Compound  Space group  Case  Method  Remark  Result
BN  F-43m  Si on B's site next to a vacancy of N, charge 0, spin 1, about C3v symmetry, nucleus: N with 4 B at 1.56 to 1.58 Å, 3.39 Å from the atom with the most spin, mean of 3 alike  HSE06  -  isotropic part of the nitrogen-14 hyperfine tensor -0.87 MHz; dipolar hyperfine coupling T of ¹⁴N (A∥ = A_iso + 2T) 0.38 MHz; spin-up minus spin-down electron count in the atom's Voronoi cell 0.003 electrons; local s-channel spin population (PAW-sphere projection) -0.001 electrons
wurtzite gallium(III) nitride  -  vacancy-Sc pair (V(N)–Sc(Ga)), charge -1, spin 1, about Cs symmetry, nucleus: N with 4 Ga at 1.92 to 2.00 Å, 3.64 Å from the atom with the most spin, mean of 4 alike  HSE06  the ground state is unsure  isotropic part of the nitrogen-14 hyperfine tensor 16.6 MHz; dipolar hyperfine coupling T of ¹⁴N (A∥ = A_iso + 2T) 1.58 MHz; ¹⁴N quadrupole coupling constant e²qQ/h -0.18 MHz; electric field gradient asymmetry parameter 0.43; spin-up minus spin-down electron count in the atom's Voronoi cell 0.072 electrons; local s-channel spin population (PAW-sphere projection) 0.011 electrons
wurtzite aluminium nitride  -  S-S pair (S(N)–S(N)), charge -1, spin 1/2, about Cs symmetry, nucleus: N with 4 Al at 1.85 to 1.91 Å, 3.25 Å from the atom with the most spin  PBEsol on HSE06 geometries  -  isotropic part of the nitrogen-14 hyperfine tensor 31.0 MHz; dipolar hyperfine coupling T of ¹⁴N (A∥ = A_iso + 2T) 1.84 MHz; ¹⁴N quadrupole coupling constant e²qQ/h -0.12 MHz; spin-up minus spin-down electron count in the atom's Voronoi cell 0.055 electrons